DFT results

At the HSE06 ΔSCF on r2SCAN+rVV10 geometries level, a surface Ti atom (bonded to 5 O, and to F of the adsorbate; 0.6 Å below the adsorbate-free surface's top heavy atom) beside reacted ClF3 (split into ClF2 (on O) and F (on Ti)) on bare anatase TiO2(101) (coverage 0.86 per nm²) (remark: its lab check passed, but had no case like this; other products may be lower; less sure, as electrons probably drifted into a level that the hole pulls down; less sure for a transition metal in a compound) shows a Ti 2p3/2 binding energy shift relative to the substrate peak of 0.39 eV.
According to PBEsol ΔSCF on r2SCAN+rVV10 geometries, a surface Ti atom (bonded to 5 N, and to C of the adsorbate; 0.1 Å below the adsorbate-free surface's top heavy atom) beside intact adsorbed CH2 on clean TiN(100) surface (coverage 0.86 per nm²) (remark: its lab check passed, but had no case like this) has a Ti 2p3/2 binding energy shift relative to the substrate peak of 0.08 eV.
At the r2SCAN ΔSCF on r2SCAN+rVV10 geometries level, a surface Ti atom (bonded to 8 Si, and to Cl of the adsorbate; 0.1 Å above the adsorbate-free surface's top heavy atom; one of 3 alike) beside reacted GaCl3 (split into Ga (on Si) and 3 × Cl (on Ti)) on clean C54-TiSi₂(001) slab (coverage 0.64 per nm²) (remark: its lab check passed, but had no case like this; the thin slab distorts; the surface is metastable, as it has a lower form; other products may be lower) shows a Ti 2p3/2 binding energy shift relative to the substrate peak of 0.86 eV, an initial-state term of ΔE_B(Ti 2p3/2) relative to the substrate line of 1.17 eV and a screening component of the substrate-referenced titanium 2p3/2 binding-energy shift of -0.31 eV.